When Cd on La's site in hexagonal La2O3 (space group P-3m1) is calculated with HSE06 hybrid DFT (remark: this charge state isn't settled), the dNN(Cd–O) at q = +3 is 2.11 angstrom and the Cd displacement from the ideal lattice site, charge state +3 is 0.39 angstrom. When the gas-phase dissociation Si(NC4H8) → Si + NC4H8 (ligand: pyrrolidino) is calculated with CCSD(T)//ωB97X-D3(BJ) (remark: not checked against measurements), the bond dissociation energy at 0 K is 3.90 eV.